Simulation summary

Calculations on Cd2HgS3 [Cmc21] with PBEsol yield a calculated smallest direct gap of 0.495 eV.

Calculations on the (110) surface of tetragonal Mg3BN3 [P4/mmm] (4.4 Å thin film) with r²SCAN yield a calculated smallest direct gap of 1.707 eV.

Experiment gives CdO (Fm-3m) a smallest direct gap of 2.3 eV (approximate). With sX-LDA, we obtain for hexagonal CdO [P63/mmc] a calculated smallest direct gap of 1.276 eV.

With HSE06, we obtain for monoclinic Pb3S2Se [P21/m] a calculated smallest direct gap of 0.875 eV.

With HSE06, we obtain for the (11-20) surface of rhombohedral RbNaHg2Br6 [R-3] (10.7 Å thin film) (remark: doubtful: the cells may differ in a second way, such as a distortion that only some of them made, so their differences needn't come from the stated change) a calculated smallest direct gap of 3.835 eV.

With HISS, we obtain for rhombohedral Ga2Al3PAs4 [R3m] a calculated smallest direct gap of 2.358 eV.

With HSE06, we obtain for the (100) surface of orthorhombic CdZn4SeTe4 [Imm2] (6.4 Å thin film) a calculated smallest direct gap of 2.561 eV.

With HSE12, we obtain for Ga6Te4SeS [Cm] a calculated smallest direct gap of 1.915 eV and a hole mass (harmonic mean over directions) of 0.463 m_e.

With PBEsol+D3(BJ), we obtain for a sheet of CdSbO2F [P21/m] (1 layer) a calculated smallest direct gap of 2.470 eV.

With HISS+SOC, we obtain for the (100) surface of AgBiF4 [I41md] (11.5 Å film) a calculated smallest direct gap of 4.006 eV.

In the lab, bulk OsP4 (h, triclinic, P-1) shows a band gap of 0.6 eV (powder, 450 to 500 K, thermal gap, twice the resistivity activation energy, resistivity vs temperature). With HSE06, we obtain for the (010) surface of alpha-OsP4 [P21/c] (4.7 Å film) a calculated smallest direct gap of 0.877 eV.

With HSE06, we obtain for the (100) surface of monoclinic BeP2 [P21/c] (7.9 Å thin film) a calculated smallest direct gap of 1.949 eV.

Calculations on an isolated sheet of orthorhombic InGaSe3 [Cmc21] (1L nanosheet) with HSEsol yield a calculated smallest direct gap of 2.148 eV and a hole mass (harmonic mean over directions) of 0.497 m_e.

With r²SCAN+D3(BJ), we obtain for an isolated sheet of monoclinic HfZrSe3Te [C2/m] (1L nanosheet) a calculated smallest direct gap of 0.391 eV.

Calculations on CsClF6 [R-3m] with HSEsol yield a calculated smallest direct gap of 4.464 eV.

With PBEsol, we obtain for the (001) surface of monoclinic CuSnSbSe3 [P21/m] (8.7 Å thin film) a calculated smallest direct gap of 0.699 eV.